DFT results

crystal  space group  theory  plasma frequency [eV]  rms electron group velocity at E_F [×10⁵ m/s]  resistivity–mean free path product (ρλ) [×10⁻¹⁶ Ω m²]  smallest intraband plasma frequency [eV]  Drude plasma energy (maximum over directions) [eV]  ρλ along the most favorable axis [×10⁻¹⁶ Ω m²]
Pd2RhLa4  Cm  r²SCAN  2.59  3.12  25.1  2.48  2.65  24.1